{"compound": "Ba3Sc2WO9(10-11) slab", "space_group": "P-3m1, #164", "system": "terminated by ScO2 over BaO and, on the other side, terminated by BaO over ScO2", "method": "r2SCAN meta-GGA", "average surface energy of the two slab faces [J/m²]": 1.32, "E − E_VBM of occupied surface states [eV]": 0.34, "mean tensile surface stress τ (in-plane average) [N/m]": 0.1}
{"compound": "NbRh2(001) slab", "space_group": "Cmmm, #65", "system": "terminated by Nb2Rh over 3 Rh and, on the other side, terminated by 3 Rh over Nb2Rh", "method": "r2SCAN meta-GGA", "average surface energy of the two slab faces [J/m²]": 2.79, "mean tensile surface stress τ (in-plane average) [N/m]": 2.2}
{"compound": "Zn8Se7S(100) slab", "space_group": "F-43m, #216", "system": "terminated by a half-occupied layer of Zn over Se3S and, on the other side, terminated by a half-occupied layer of Zn over 4 Se", "method": "r2SCAN meta-GGA", "average surface energy of the two slab faces [J/m²]": 0.61, "mean tensile surface stress τ (in-plane average) [N/m]": -0.2}
{"compound": "MnAl3", "space_group": "I4/mmm", "system": "(101) surface, ending in Al over Mn and, on the other side, ending in Al over Al and Mn", "method": "r2SCAN meta-GGA", "average surface energy of the two slab faces [J/m²]": 1.51, "mean tensile surface stress τ (in-plane average) [N/m]": 1.8}
{"compound": "cubic Laves phase TmIr2(111) slab", "system": "terminated by Ir over Tm and, on the other side, terminated by Tm over 3 Ir", "method": "r2SCAN meta-GGA", "average surface energy of the two slab faces [J/m²]": 2.30, "mean tensile surface stress τ (in-plane average) [N/m]": 3.2}
{"compound": "wurtzite InBi(10-11) slab", "system": "terminated by In over Bi", "method": "r²SCAN+rVV10", "average surface energy of the two slab faces [J/m²]": 0.48, "mean tensile surface stress τ (in-plane average) [N/m]": 0.5}
{"compound": "Gd2Au5Al10Si2(001) slab", "space_group": "I4/mmm, #139", "system": "terminated by Gd over Si and, on the other side, terminated by Au over 2 Al and Au", "method": "r2SCAN meta-GGA", "average surface energy of the two slab faces [J/m²]": 1.48, "mean tensile surface stress τ (in-plane average) [N/m]": 0.2}
{"compound": "BiIn2S4", "space_group": "Imma", "system": "(110) surface, ending in S over BiInS2 and, on the other side, ending in In over S", "method": "r²SCAN+rVV10", "average surface energy of the two slab faces [J/m²]": 0.40, "mean tensile surface stress τ (in-plane average) [N/m]": 0.8}
{"compound": "Cd2GeSiP4", "space_group": "I-4", "system": "(110) surface, ending in P over CdSi and, on the other side, ending in P over CdGe", "method": "r2SCAN meta-GGA", "average surface energy of the two slab faces [J/m²]": 0.76, "empty surface state depth below E_C [eV]": 0.53, "mean tensile surface stress τ (in-plane average) [N/m]": 0.8}
{"compound": "L12 TiCo3(100) slab", "system": "terminated by 2 Co over TiCo and, on the other side, terminated by TiCo over 2 Co", "method": "r2SCAN meta-GGA", "average surface energy of the two slab faces [J/m²]": 2.45, "mean tensile surface stress τ (in-plane average) [N/m]": 2.2}
{"compound": "Hf2GaC(0001) slab", "space_group": "R-3m, #166", "system": "terminated by Ga over Hf and, on the other side, terminated by Hf over C", "method": "r2SCAN meta-GGA", "average surface energy of the two slab faces [J/m²]": 2.16, "mean tensile surface stress τ (in-plane average) [N/m]": 2.8}
{"compound": "L21 ScCu2Ga(111) slab", "system": "terminated by Sc over Cu and, on the other side, terminated by Cu over Ga", "method": "r2SCAN meta-GGA", "average surface energy of the two slab faces [J/m²]": 1.52, "mean tensile surface stress τ (in-plane average) [N/m]": 3.5}
{"compound": "TaP(001) slab", "space_group": "I4_1md, #109", "system": "terminated by P over Ta and, on the other side, terminated by Ta over P", "method": "r2SCAN meta-GGA", "average surface energy of the two slab faces [J/m²]": 2.65, "mean tensile surface stress τ (in-plane average) [N/m]": 2.3}
{"compound": "MoP(101) slab", "space_group": "I4_1md, #109", "system": "terminated by P over Mo", "method": "r2SCAN meta-GGA", "average surface energy of the two slab faces [J/m²]": 2.30, "mean tensile surface stress τ (in-plane average) [N/m]": 2.4}
{"compound": "DyZn5", "space_group": "P6/mmm", "system": "(0001) surface, ending in 3 Zn over DyZn2 and, on the other side, ending in DyZn2 over 3 Zn", "method": "r2SCAN meta-GGA", "average surface energy of the two slab faces [J/m²]": 1.32, "mean tensile surface stress τ (in-plane average) [N/m]": 2.9}
{"compound": "TaNbSi2As2", "space_group": "P4mm", "system": "(100) surface, ending in NbSiAs over TaSiAs and, on the other side, ending in TaSiAs over NbSiAs", "method": "r2SCAN meta-GGA", "average surface energy of the two slab faces [J/m²]": 1.99, "mean tensile surface stress τ (in-plane average) [N/m]": 0.9}